Calculated properties

## the gas-phase dissociative electron attachment e⁻ + Ta(SH) → Ta⁻ + SH
PBE0-D3(BJ)//ωB97X-D3(BJ) results
remark: not checked against measurements; a ground state's spin is unsure; an atom's spin-orbit lowering may be too small
thermochemical threshold at 0 K: 3.27 eV

## electron-induced dipolar dissociation of gaseous CoBr2 into Br⁻ and CoBr⁺
B2GP-PLYP-D3(BJ)//ωB97X-D3(BJ) results
remark: not checked against measurements
thermochemical threshold at 0 K: 8.90 eV

## electron-induced dipolar dissociation of gaseous SOF4 into F⁻ and SOF3⁺
PBE0-D3(BJ)//ωB97X-D3(BJ) results
remark: not checked against measurements
thermochemical threshold at 0 K: 9.09 eV

## dissociative electron attachment to gas-phase HfH2F yielding HfHF⁻ + H
PBE0-D3(BJ)//ωB97X-D3(BJ) results
remark: not checked against measurements; a structure keeps a stray imaginary mode
thermochemical threshold at 0 K: 2.45 eV

## gas-phase ion-pair formation e⁻ + Hf(NMe2)(OMe) → Hf(NMe2)⁺ + OCH3⁻ + e⁻
CCSD(T)//ωB97X-D3(BJ) results
remark: not checked against measurements; spin-contaminated
thermochemical threshold at 0 K: 9.66 eV

## gas-phase dissociative ionization e⁻ + Si(OH)(OEt) → Si(OH) + OEt⁺ (rearranged) + 2 e⁻
PBE0-D3(BJ)//ωB97X-D3(BJ) results
remark: not checked against measurements
thermochemical threshold at 0 K: 10.94 eV

## gas-phase ion-pair formation e⁻ + GaBr3(OMe2) → GaBr2(OMe2)⁺ + Br⁻ + e⁻
ωB97M-V//ωB97X-D3(BJ) results
remark: not checked against measurements
thermochemical threshold at 0 K: 6.92 eV

## process VCl(g) + e⁻ → V(g) + Cl⁺(g) + 2e⁻
r²SCAN-D4//ωB97X-D3(BJ) results
remark: not checked against measurements; a ground state's spin is unsure
thermochemical threshold at 0 K: 17.96 eV

## gas-phase dissociative electron attachment e⁻ + Zr(CF3)(OMe)3 → Zr(CF3)(OMe)2⁻ (rearranged) + OCH3
PBE0-D3(BJ)//ωB97X-D3(BJ) results
remark: not checked against measurements
thermochemical threshold at 0 K: 1.82 eV

## gas-phase dissociative ionization e⁻ + Zr(MeCp)Me → ZrMe + MeCp⁺ + 2 e⁻
B2GP-PLYP-D3(BJ)//ωB97X-D3(BJ) results
remark: not checked against measurements; a ground state's spin is unsure; spin-contaminated
thermochemical threshold at 0 K: 12.59 eV

## the gas-phase ion-pair formation e⁻ + Al(iBu)Cl2 → AlCl2⁻ + iBu⁺ (rearranged) + e⁻
B2GP-PLYP-D3(BJ)//ωB97X-D3(BJ) results
remark: not checked against measurements
thermochemical threshold at 0 K: 7.58 eV

## the gas-phase ion-pair formation e⁻ + GeCl2 → GeCl⁺ + Cl⁻ + e⁻
PBE0-D3(BJ)//ωB97X-D3(BJ) results
remark: not checked against measurements
thermochemical threshold at 0 K: 7.97 eV

## gas-phase ion-pair formation e⁻ + GaMe2(CH2Ph) → GaMe(CH2Ph)⁺ + CH3⁻ + e⁻
PBE0-D3(BJ)//ωB97X-D3(BJ) results
remark: not checked against measurements
thermochemical threshold at 0 K: 8.94 eV

## reaction TiCl2I(g) + e⁻ → TiClI(g) + Cl⁻(g)
B2GP-PLYP-D3(BJ)//ωB97X-D3(BJ) results
remark: not checked against measurements
thermochemical threshold at 0 K: 0.93 eV

## gas-phase dissociative ionization e⁻ + SiEtCl2 → SiCl2⁺ + C2H5 + 2 e⁻
PBE0-D3(BJ)//ωB97X-D3(BJ) results
remark: not checked against measurements
thermochemical threshold at 0 K: 11.46 eV

## gas-phase dissociative ionization e⁻ + SnF4(thf) → SnF4 + THF⁺ + 2 e⁻, thf: tetrahydrofuran
PBE0-D3(BJ)//ωB97X-D3(BJ) results
remark: not checked against measurements
thermochemical threshold at 0 K: 10.04 eV